(-111)-oriented monoclinic HfO₂ after surface hydroxylation (2.3 × 10¹⁴ terminal and 2.3 × 10¹⁴ bridging OH groups/cm²), Ta atom (in C10H31N5Ta; bonded to 5 N, and to O of the surface) of reacted Ta(NMe2)5 (turned into C10H31N5Ta (with H from the slab, on Hf and O)), areal coverage of 0.76 per square nanometer by PBEsol ΔSCF on r²SCAN+rVV10 geometries (remark: not checked against measurements; other products may be lower; less sure for a transition metal in a compound) → core-level Ta 4f7/2 binding-energy shift (relative to Ta bonded to 5 N in gaseous Ta(NMe2)5) 0.09 eV
clean Si(100)-p(2×2) surface with asymmetric dimers, Ta atom (in Cl4Ta; bonded to 4 Cl, and to Si of the surface) of reacted TaCl5 (split into Cl4Ta (on Si) and Cl (on Si)), areal coverage of 0.85 per square nanometer by PBEsol ΔSCF on r²SCAN+rVV10 geometries (remark: not checked against measurements; other products may be lower; less sure, as electrons probably drifted into a level that the hole pulls down; less sure for a transition metal in a compound) → Ta 4f7/2 binding energy shift relative to Ta bonded to 5 Cl in gas-phase TaCl₅ -3.59 eV
bare cubic TaN(100), distorted, surface Ta atom (bonded to 5 N, and to Cl of the adsorbate; 0.7 Å below the adsorbate-free surface's top heavy atom; one of 2 alike) beside intact adsorbed MoO2Cl2, coverage 0.65 per nm² by RPBE ΔSCF on r²SCAN+rVV10 geometries (remark: its lab check passed, but had no case like this; the thin slab distorts; the surface is metastable, as it has a lower form; the slab is probably too thin, so it may be 0.4 eV off) → binding energy offset of the tantalum 4f7/2 photoemission peak from the substrate's own peak 0.05 eV
bare C54-TiSi2(001), Ta atom (in Cl4Ta; bonded to 4 Cl, and to 2 Si and 2 Ti of the surface) of reacted TaCl5 (split into Cl4Ta (on Si and Ti) and Cl (on Ti)), coverage 0.64 per nm² by r²SCAN ΔSCF on r²SCAN+rVV10 geometries (remark: not checked against measurements; the thin slab distorts; the surface is metastable, as it has a lower form; other products may be lower; less sure for a transition metal in a compound) → Ta 4f7/2 chemical shift from tantalum bonded to 5 Cl in the free TaCl₅ molecule, vacuum-referenced by adding the adsorbate-free surface's work function -6.50 eV, initial-state Ta 4f7/2 binding energy shift (vs. Ta bound to 5 Cl in gaseous TaCl₅, work function of the adsorbate-free surface added) -3.31 eV, core-hole screening part of ΔEB(Ta 4f7/2) relative to Ta coordinated by 5 Cl in TaCl₅(g), with the adsorbate-free work function Φ added -3.19 eV
α-cristobalite SiO2(101) with 4.9 single silanols per nm², Ta atom (bonded to 5 F, and to O of the surface) of intact adsorbed TaF5, coverage 0.61 per nm² by HSE06 ΔSCF on r²SCAN+rVV10 geometries (remark: not checked against measurements; less sure, as electrons probably drifted into a level that the hole pulls down; less sure for a transition metal in a compound) → Ta 4f7/2 binding energy shift relative to Ta bonded to 5 F in gas-phase TaF₅ -1.30 eV
gaseous pentamethoxotantalum (Ta(OMe)5), Ta atom (bonded to 5 O), isolated molecule by r²SCAN ΔSCF on r²SCAN+rVV10 geometries (remark: its lab check passed, but lacked some of these elements; less sure for a transition metal in a compound) → Ta 4f7/2 binding energy shift relative to Ta bonded to 5 Cl in gas-phase TaCl₅ -2.45 eV, Ta 4f7/2 initial-state shift vs. Ta bound to 5 Cl in TaCl₅(g) -2.73 eV, electronic relaxation part of the tantalum 4f7/2 XPS shift, referenced to Ta attached to 5 Cl in TaCl₅ vapour 0.28 eV
bare alpha-Al₂O₃ (0001), Ta atom (in C8H24N4Ta; bonded to 4 N, and to O of the surface) of reacted Ta(NMe2)5 (split into C8H24N4Ta (on Al and O) and C2H6N (on Al)), areal coverage of 0.73 per square nanometer by HSE06 ΔSCF on r²SCAN+rVV10 geometries (remark: not checked against measurements; other products may be lower; less sure, as electrons probably drifted into a level that the hole pulls down; less sure for a transition metal in a compound) → core-level Ta 4f7/2 binding-energy shift (relative to Ta bonded to 5 N in gaseous Ta(NMe2)5) 1.70 eV
gaseous tantalum pentabromide (TaBr5), Ta atom (bonded to 5 Br), molecule in isolation by r²SCAN ΔSCF on r²SCAN+rVV10 geometries (remark: its lab check passed, but lacked some of these elements; less sure for a transition metal in a compound) → Ta 4f7/2 binding energy shift relative to Ta bonded to 5 Cl in gas-phase TaCl₅ -0.69 eV, Ta 4f7/2 initial-state shift vs. Ta bound to 5 Cl in TaCl₅(g) -0.26 eV, electronic relaxation part of the tantalum 4f7/2 XPS shift, referenced to Ta attached to 5 Cl in TaCl₅ vapour -0.43 eV
Ru(0001), with a full layer of H in fcc hollows, Ta atom (in C10H31N5Ta, which has no bond to the surface; bonded to 5 N) of reacted Ta(NMe2)5 (turned into C10H31N5Ta (with H from the slab, with no bond to the surface)), coverage 0.99 per nm² by r²SCAN ΔSCF on r²SCAN+rVV10 geometries (remark: not checked against measurements; other products may be lower; the hole is probably overscreened in this small cell; a charge-transfer final state, so the main line may lie higher; less sure for a transition metal in a compound) → core-level Ta 4f7/2 binding-energy shift (relative to Ta bonded to 5 N in gaseous Ta(NMe2)5, after adding the adsorbate-free surface's work function) 0.71 eV, final-state (screening) part of the Ta 4f7/2 shift (relative to Ta bonded to 5 N in gaseous Ta(NMe2)5, after adding the adsorbate-free surface's work function) -2.37 eV